{"compound": "Ba3Sr3BiSb2Cl3", "space_group": "Cm", "method": "rMS-RPBEl", "theoretical band gap [eV]": 1.21}
{"compound": "Pb6S5Se", "space_group": "Pmmm", "method": "BEEF-vdW", "theoretical widest gap near the Fermi level [eV]": 0.530, "theoretical gap between filled and empty levels [eV]": 0.530}
{"compound": "VMg₃O₄", "space_group": "Cmmm", "system": "Ta_V defect, substitution level 1/4", "method": "PBEsol+SOC", "net spin moment of the cell [μB]": 0.070, "largest spin moment on one atom [μB]": 2.370, "largest orbital moment on one atom, in size [μB]": 0.105}
{"compound": "CuNi₂Co", "space_group": "I4/mmm", "system": "(100) facet, film 3.5 angstroms in thickness", "method": "WC", "magnetic moment [μB/atom]": 0.78}
{"compound": "ScGeTe₄", "space_group": "Cmc2₁", "system": "isolated sheet, layer number N = 1", "method": "r²SCAN+rVV10", "work function [eV]": 5.13}
{"compound": "KYTe2", "space_group": "R-3m", "system": "(10-10) surface, 7.7 Å film", "method": "HSE06", "theoretical smallest direct gap [eV]": 1.628}
{"compound": "Ti3Sn", "space_group": "Cmcm", "method": "rev-vdW-DF2", "density of states within about 0.2 eV of the Fermi level [states/eV per atom]": 0.981}
{"compound": "Cu₂P", "space_group": "Fm3̄m", "system": "(111) facet, film 12.5 angstroms in thickness", "method": "HSE06", "density of states within about 0.2 eV of the Fermi level [states/eV per atom]": 0.336}